Computed values

At the harmonic transition-state theory on r2SCAN+rVV10//rev-vdW-DF2 level, the reaction CH3CH2I* → CH2CH2I* + H* on Ir(111) precovered with 11.6 F per nm² (1.03 nm² cell) (remark: the same calculation in rev-vdW-DF2 missed its lab check on clean surfaces' barriers; any barrier to entering the layer is left out) shows a common logarithm of the reaction probability per surface collision from the gas phase at 300 °C, layer blocking not included of 0.0.

According to harmonic transition-state theory on rev-vdW-DF2, the reaction HCOOH* → HCO* + OH* on Mo(110) precovered with 7.1 CO per nm² (1.12 nm² cell) (remark: this method missed its lab check on clean surfaces' barriers; any barrier to entering the layer is left out) has a common logarithm of the reaction probability per surface collision from the gas phase at 300 °C, layer blocking not included of 0.0.

At the harmonic transition-state theory on optB88-vdW//rev-vdW-DF2 level, N$_{2}$H$_{4}$* → NH$_{2}$NH* + H*, Ru(10$\bar{1}$5), 2.4 Me-amd nm⁻² precoverage (1.69 nm² cell, Me-amd: N,N'-dimethylacetamidinate) (remark: the same calculation in rev-vdW-DF2 missed its lab check on clean surfaces' barriers; the barrier may be too high, as the path starts above the reactants' lowest state; any barrier to entering the layer is left out) shows a common logarithm of the reaction probability per surface collision from the gas phase at 300 °C, layer blocking not included of 0.0.

At the harmonic transition-state theory on RPBE//rev-vdW-DF2 level, the decomposition of CH$_{3}$OH* to CH$_{2}$OH* + H* over Rh(211) in the presence of coadsorbed cyclopentadienyl (Cp) at 1.7 nm⁻² (A = 1.78 nm²) (remark: the search may have missed a lower arrangement of the layer; any barrier to entering the layer is left out) shows a common logarithm of the reaction probability per surface collision from the gas phase at 300 °C, layer blocking not included of -9.6.